First-principles data

According to GGA-PBEsol, InAl3P2As2 in #160 (2 GPa) has an electron band mass of 0.33 m₀.

According to GGA-PBE, In2AlP3 in P3m1 has an electron band mass of 0.09 m₀.

According to GGA-PBEsol, GeSn5N8 in #216 has an electron band mass of 0.10 m₀.

At the GLLB-SC level, AsNbO4 in Pna21 (+1.6% uniaxial strain along [001]) shows an electron band mass of 2.37 m₀.

According to PBE+D3(BJ), GaAlAs2 in #156 has an electron band mass of 0.07 m₀.

At the LDA level, LiNa3O2 in #166 shows an electron band mass of 0.33 m₀.

According to r²SCAN, In2GaAlO6 in #8 has an electron band mass of 0.25 m₀.

At the LAK level, MgLa2SiO6 in P4/mmm shows an electron band mass of 0.57 m₀.

According to r²SCAN, Sr3Ti2SnO9 in #123 (biaxially strained by +4.5% in the (001) plane) has an electron band mass of 0.75 m₀.

At the WC level, CdZn3Te4 in #8 (-2.25% equibiaxial strain in (001), other strain components zero) shows an electron band mass of 0.09 m₀.

According to r²SCAN, La2Si2O7 (lanthanum disilicate) in #11 (biaxially strained by +1% in the (001) plane) (remark: doubtful: two programs disagree under PBEsol) has an electron band mass of 0.92 m₀.

At the r²SCAN+D3(BJ) level, H2SeO4 in #19 (+1% [010] uniaxial strain, lateral dimensions fixed) shows an electron band mass of 0.62 m₀.